Computed values

[r²SCAN+rVV10] single V atom on freestanding 1H-MoS2 monolayer with an S divacancy formed by removing the top and bottom S atoms of one column, landing site, 79 atoms in the sheet supercell: HOMO energy relative to the vacuum level on the atom's side = -5.43 eV, lowest unoccupied level relative to vacuum on the atom side = -4.50 eV